Computed values

* GaF$_3$ in its bulk form (space group R-3c), etch reaction GaF3(s) + iPrOH(g) → GaF2(OiPr)(g) + HF(g): rev-vdW-DF2//r2SCAN+rVV10 (remark: only r2SCAN+rVV10 has a lab check's verdict) overall reaction energy per atom removed 2.32 eV
* amorphous ZrF4, reaction Zr* + 4 F* + 3 CH3OH(g) → Zr vacancy + ZrF(OCH3)3(g) + 3 HF(g) at a top Zr atom (originally bonded to 6 F), 1.39 nm² cell: r2SCAN+rVV10 (remark: this method missed its lab check on which materials etch; one site of one small amorphous model) overall reaction energy per atom removed 4.33 eV
* fluorinated alpha-Al$_2$O$_3$(0001), 15.3 F/nm², reaction Al* + 3 F* + 2 CF3COOH(g) → Al vacancy + AlF(CF3COO)2(g) + 2 HF(g) at a top Al atom (originally bonded to 3 O and 3 F), cell area 1.37 nm²: rev-vdW-DF2//r2SCAN+rVV10 (remark: r2SCAN+rVV10 missed its lab check on which materials etch) overall reaction energy per atom removed 4.05 eV
* bulk ZnF2 (space group P42/mnm), etch reaction ZnF2(s) + 2 THF(g) → ZnF2(THF)2(g): RPBE//r2SCAN+rVV10 (remark: only r2SCAN+rVV10 has a lab check's verdict) overall reaction energy per atom removed 0.61 eV
* SnF$_4$(001), reaction Sn* + 4 F* + 2 SiBr4(g) → Sn vacancy + SnF2Br2(g) + 2 SiFBr3(g) at a top Sn atom (originally bonded to 6 F), cell area 1.65 nm²: rev-vdW-DF2//r2SCAN+rVV10 (remark: r2SCAN+rVV10 missed its lab check on which materials etch) overall reaction energy per atom removed 1.15 eV
* 6-fold site of α-AlF$_3$(01-12), reaction Al* + 3 F* + 3 Sn(acac)2(g) → Al vacancy + Al(acac)3(g) + 3 SnF(acac)(g) at a top Al atom (originally bonded to 6 F), cell area 1.92 nm²: rev-vdW-DF2//r2SCAN+rVV10 (remark: r2SCAN+rVV10 missed its lab check on which materials etch) overall reaction energy per atom removed 3.12 eV
* MnCl$_2$(10-14), reaction Mn* + 2 Cl* + SMe2(g) → Mn vacancy + MnCl2(SMe2)(g) at a top Mn atom (originally bonded to 5 Cl), cell area 1.58 nm²: rev-vdW-DF2//r2SCAN+rVV10 (remark: not checked against measurements) overall reaction energy per atom removed 1.43 eV
* HfF4(100) with one added HfF4 unit, reaction Hf* + 4 F* + 4 C2H6(g) → Hf(C2H5)4(g) + 4 HF(g) at the added Hf atom (originally bonded to 6 F), 1.52 nm² cell: HSE06-D3(BJ)//r2SCAN+rVV10 (remark: r2SCAN+rVV10 missed its lab check on which materials etch) overall reaction energy per atom removed 11.37 eV